monoclinic Bi1 Sc1 Se8 Ta2 [P2, no. 3] by PBE+D3(BJ) → density 7.083 g/cm3, average distance from each atom to its closest neighbor 2.592 Å, a-axis lattice constant 5.922 Å, cell parameter along the b axis 7.652 Å, c-axis length 6.456 Å, β (conventional cell) 91.05 °
cubic Co2 Ge1 V1 [Fm-3m, no. 225] by PBE → density 8.350 g/cm3, average distance from each atom to its closest neighbor 2.498 Å, a-axis lattice constant 5.770 Å, mean Ge-site bond distance (CN = 8) 2.498 Å